{"compound": "a-In–Ga–Zn–O with cation ratio In:Ga:Zn = 1:4:1", "system": "O atom (neighbours Ga at 1.89 Å (which has 5 O), Ga at 2.01 Å (6 O), In at 2.22 Å (5 O)), quenched structure 2, no defects, broadening of 1 eV, energy axis shifted so the ZnO peak matches experiment", "method": "LAK with a full core hole on r2SCAN geometries", "remark": "such values missed their lab check; a learned potential made the glass", "X-ray absorption onset E_onset at the O K edge (0.25 Mb criterion) [eV]": 531.89, "centroid energy of the O K-edge absorption spectrum between 528 and 548 eV [eV]": 538.61, "photon energy of the 1st of 3 absorption maxima at the oxygen K edge [eV]": 534.8, "position of the 2nd of 3 oxygen K-edge absorption peaks [eV]": 539.5, "photon energy at the 3rd of 3 O K-edge absorption maxima [eV]": 541.2}
{"compound": "amorphous In-Zn oxide (In:Zn = 5:1)", "system": "O atom (neighbours In at 2.10 Å (which has 5 O), In at 2.11 Å (6 O), In at 2.15 Å (5 O)), defect-free, quenched sample 7, 1 eV broadening, energy scale calibrated to ZnO's measured peak", "method": "r2SCAN with half a core hole", "remark": "such values missed their lab check; a learned potential made the glass", "X-ray absorption onset E_onset at the O K edge (0.25 Mb criterion) [eV]": 530.85, "centroid energy of the O K-edge absorption spectrum between 528 and 548 eV [eV]": 538.36, "photon energy of the 1st of 4 absorption maxima at the oxygen K edge [eV]": 533.0, "position of the 2nd of 4 oxygen K-edge absorption peaks [eV]": 537.8, "photon energy at the 3rd of 4 O K-edge absorption maxima [eV]": 543.8, "oxygen K-edge absorption peak energy (4th of 4 peaks) [eV]": 546.8}
{"compound": "In-Ga-O in the amorphous phase (In:Ga at. ratio 1:2)", "system": "O atom (neighbours Ga at 1.84 Å (which has 4 O), Ga at 1.91 Å (4 O), Ga at 1.94 Å (3 O); 2.43 Å from the defect) at an O vacancy (charge 0; the missing O was bonded to 2 In and 1 Ga; nearest metals Ga at 1.4 Å, In at 2.1 Å, In at 2.5 Å, Ga at 2.9 Å and Ga at 3.3 Å), spectral broadening 1 eV, measured ZnO peak used as the energy calibration standard", "method": "LAK with a full core hole on r2SCAN geometries", "remark": "such values missed their lab check; a learned potential made the glass", "X-ray absorption onset E_onset at the O K edge (0.25 Mb criterion) [eV]": 532.77, "centroid energy of the O K-edge absorption spectrum between 528 and 548 eV [eV]": 538.63, "photon energy of the 1st of 3 absorption maxima at the oxygen K edge [eV]": 534.7, "position of the 2nd of 3 oxygen K-edge absorption peaks [eV]": 537.5, "photon energy at the 3rd of 3 O K-edge absorption maxima [eV]": 541.0}
{"compound": "amorphous Ga-Zn oxide (Ga:Zn = 1:1)", "system": "O atom (neighbours Zn at 1.89 Å (which has 4 O), Zn at 1.90 Å (4 O), Zn at 1.91 Å (4 O)), defect-free, quenched sample 3, 1 eV broadening, energy scale calibrated to ZnO's measured peak", "method": "LAK with a full core hole on r2SCAN geometries", "remark": "such values missed their lab check; a learned potential made the glass", "X-ray absorption onset E_onset at the O K edge (0.25 Mb criterion) [eV]": 531.59, "centroid energy of the O K-edge absorption spectrum between 528 and 548 eV [eV]": 538.38, "photon energy of the 1st of 4 absorption maxima at the oxygen K edge [eV]": 533.2, "position of the 2nd of 4 oxygen K-edge absorption peaks [eV]": 534.9, "photon energy at the 3rd of 4 O K-edge absorption maxima [eV]": 540.1, "oxygen K-edge absorption peak energy (4th of 4 peaks) [eV]": 545.8}
{"compound": "a-InGaZnO4 cooled at a rate of 270 × 10¹² K/s", "system": "O atom (of a hydroxyl; neighbours Zn at 2.05 Å (which has 4 O), In at 2.22 Å (5 O), In at 2.25 Å (6 O); H at 0.966 Å; 0.97 Å from the defect) at interstitial H (charge +1; as a hydroxyl; nearest metals Zn at 2.5 Å, In at 2.8 Å, In at 2.8 Å, Ga at 3.0 Å and In at 3.1 Å), spectral broadening 1 eV, measured ZnO peak used as the energy calibration standard", "method": "LAK with a full core hole on r2SCAN geometries", "remark": "such values missed their lab check; a learned potential made the glass", "X-ray absorption onset E_onset at the O K edge (0.25 Mb criterion) [eV]": 533.55, "centroid energy of the O K-edge absorption spectrum between 528 and 548 eV [eV]": 539.36, "photon energy of the 1st of 4 absorption maxima at the oxygen K edge [eV]": 534.9, "position of the 2nd of 4 oxygen K-edge absorption peaks [eV]": 536.5, "photon energy at the 3rd of 4 O K-edge absorption maxima [eV]": 540.7, "oxygen K-edge absorption peak energy (4th of 4 peaks) [eV]": 543.5}
{"compound": "In-Ga-O in the amorphous phase (In:Ga at. ratio 3:1)", "system": "O atom (neighbours Ga at 1.93 Å (which has 6 O), Ga at 1.98 Å (5 O), In at 2.24 Å (6 O), In at 2.27 Å (6 O)), quenched structure 8, no defects, broadening of 1 eV, energy axis shifted so the ZnO peak matches experiment", "method": "r2SCAN with half a core hole", "remark": "such values missed their lab check; a learned potential made the glass", "X-ray absorption onset E_onset at the O K edge (0.25 Mb criterion) [eV]": 532.38, "centroid energy of the O K-edge absorption spectrum between 528 and 548 eV [eV]": 539.24, "photon energy of the 1st of 3 absorption maxima at the oxygen K edge [eV]": 534.5, "position of the 2nd of 3 oxygen K-edge absorption peaks [eV]": 539.0, "photon energy at the 3rd of 3 O K-edge absorption maxima [eV]": 541.1}
{"compound": "a-In–Ga–Zn–O with cation ratio In:Ga:Zn = 5:1:3", "system": "O atom (neighbours In at 2.12 Å (which has 6 O), In at 2.24 Å (6 O), In at 2.24 Å (6 O), Zn at 2.48 Å (5 O)), quenched structure 6, no defects, broadening of 1 eV, energy axis shifted so the ZnO peak matches experiment", "method": "r2SCAN with half a core hole", "remark": "such values missed their lab check; a learned potential made the glass", "X-ray absorption onset E_onset at the O K edge (0.25 Mb criterion) [eV]": 531.01, "centroid energy of the O K-edge absorption spectrum between 528 and 548 eV [eV]": 537.89, "photon energy of the 1st of 4 absorption maxima at the oxygen K edge [eV]": 533.2, "position of the 2nd of 4 oxygen K-edge absorption peaks [eV]": 536.8, "photon energy at the 3rd of 4 O K-edge absorption maxima [eV]": 538.8, "oxygen K-edge absorption peak energy (4th of 4 peaks) [eV]": 543.7}
{"compound": "Ga-Zn-O in the amorphous phase (Ga:Zn at. ratio 1:5)", "system": "O atom (neighbours Zn at 1.93 Å (which has 4 O), Zn at 1.97 Å (4 O), Zn at 1.99 Å (4 O), Zn at 2.02 Å (5 O)), lower-energy rearrangement of defect-free quenched sample 7, with a broadening of 1 eV, photon energies calibrated to the peak measured for ZnO", "method": "r2SCAN with half a core hole", "remark": "such values missed their lab check; a learned potential made the glass", "X-ray absorption onset E_onset at the O K edge (0.25 Mb criterion) [eV]": 531.92, "centroid energy of the O K-edge absorption spectrum between 528 and 548 eV [eV]": 538.89, "photon energy of the 1st of 4 absorption maxima at the oxygen K edge [eV]": 536.2, "position of the 2nd of 4 oxygen K-edge absorption peaks [eV]": 537.9, "photon energy at the 3rd of 4 O K-edge absorption maxima [eV]": 542.4, "oxygen K-edge absorption peak energy (4th of 4 peaks) [eV]": 545.5}
{"compound": "Ga-Zn-O in the amorphous phase (Ga:Zn at. ratio 1:2)", "system": "O atom (neighbours Zn at 1.94 Å (which has 4 O), Zn at 1.96 Å (4 O), Zn at 2.12 Å (4 O), Zn at 2.12 Å (4 O)), quenched structure 1, no defects, broadening of 1 eV, energy axis shifted so the ZnO peak matches experiment", "method": "r2SCAN with half a core hole", "remark": "such values missed their lab check; a learned potential made the glass", "X-ray absorption onset E_onset at the O K edge (0.25 Mb criterion) [eV]": 531.65, "centroid energy of the O K-edge absorption spectrum between 528 and 548 eV [eV]": 538.55, "photon energy of the 1st of 3 absorption maxima at the oxygen K edge [eV]": 534.7, "position of the 2nd of 3 oxygen K-edge absorption peaks [eV]": 537.8, "photon energy at the 3rd of 3 O K-edge absorption maxima [eV]": 544.6}
{"compound": "a-In–Ga–Zn–O with cation ratio In:Ga:Zn = 2:3:1", "system": "O atom (neighbours Zn at 1.96 Å (which has 4 O), In at 2.02 Å (4 O), In at 2.08 Å (5 O)), quenched structure 7, no defects, broadening of 1 eV, energy axis shifted so the ZnO peak matches experiment", "method": "LAK with a full core hole on r2SCAN geometries", "remark": "such values missed their lab check; a learned potential made the glass", "X-ray absorption onset E_onset at the O K edge (0.25 Mb criterion) [eV]": 531.48, "centroid energy of the O K-edge absorption spectrum between 528 and 548 eV [eV]": 538.36, "photon energy of the 1st of 5 absorption maxima at the oxygen K edge [eV]": 533.0, "position of the 2nd of 5 oxygen K-edge absorption peaks [eV]": 535.3, "photon energy at the 3rd of 5 O K-edge absorption maxima [eV]": 537.3, "oxygen K-edge absorption peak energy (4th of 5 peaks) [eV]": 541.1}
{"compound": "In-Zn-O in the amorphous phase (In:Zn at. ratio 2:1)", "system": "O atom (neighbours In at 2.04 Å (which has 5 O), In at 2.12 Å (6 O), In at 2.30 Å (6 O), In at 2.42 Å (6 O)), quenched structure 2, no defects, broadening of 1 eV, energy axis shifted so the ZnO peak matches experiment", "method": "r2SCAN with half a core hole", "remark": "such values missed their lab check; a learned potential made the glass", "X-ray absorption onset E_onset at the O K edge (0.25 Mb criterion) [eV]": 531.29, "centroid energy of the O K-edge absorption spectrum between 528 and 548 eV [eV]": 538.40, "photon energy of the 1st of 4 absorption maxima at the oxygen K edge [eV]": 533.4, "position of the 2nd of 4 oxygen K-edge absorption peaks [eV]": 536.5, "photon energy at the 3rd of 4 O K-edge absorption maxima [eV]": 538.8, "oxygen K-edge absorption peak energy (4th of 4 peaks) [eV]": 546.6}
{"compound": "Ga-Zn-O in the amorphous phase (Ga:Zn at. ratio 5:1)", "system": "O atom (neighbours Ga at 1.91 Å (which has 4 O), Zn at 2.03 Å (4 O), Ga at 2.13 Å (5 O), Ga at 2.21 Å (5 O); 3.1 Å from the defect) at an O vacancy (charge +2; the missing O was bonded to 2 Ga and 1 Zn; nearest metals Zn at 2.2 Å, Ga at 2.4 Å, Ga at 2.9 Å, Zn at 3.3 Å and Ga at 3.3 Å), spectral broadening 1 eV, measured ZnO peak used as the energy calibration standard", "method": "LAK with a full core hole on r2SCAN geometries", "remark": "such values missed their lab check; a learned potential made the glass; includes a lasting rearrangement of the glass", "X-ray absorption onset E_onset at the O K edge (0.25 Mb criterion) [eV]": 532.43, "centroid energy of the O K-edge absorption spectrum between 528 and 548 eV [eV]": 538.33, "photon energy of the 1st of 3 absorption maxima at the oxygen K edge [eV]": 534.0, "position of the 2nd of 3 oxygen K-edge absorption peaks [eV]": 539.0, "photon energy at the 3rd of 3 O K-edge absorption maxima [eV]": 541.0}